DFT results

fcc Cu bicrystal with substitutional Cl at its Σ5 (310)[001] symmetric tilt boundary, areal density of 1 Cl per 0.20 nm² of interface, extension normal to the interface at 0 K, in-plane cell vectors frozen, 40-site bicrystal, minimum width 3.6 Å, interfaces 12 Å apart, strain relative to the Cl-free bicrystal length, tensile stress positive by DFT (r2SCAN) (remark: not fully relaxed) → tensile stress at 12.75% strain 6.2 GPa, tensile stress at 13.5% strain 4.8 GPa, tensile stress at 15% strain 5.3 GPa
tetragonal SrTiO3 in I4/mcm, Au on Ti's site, charge 0, spin 1/2, about C1 symmetry, nucleus: O with 1 Ti at 1.97 Å, 1 Au at 1.99 Å and 3 Sr at 2.59 to 2.91 Å, 1.99 Å from the atom with the most spin by hybrid DFT (HSE06) (remark: this charge is never the stable one; some of the distortion may be the host's own) → integrated p spin density inside the atomic PAW sphere 0.019 electrons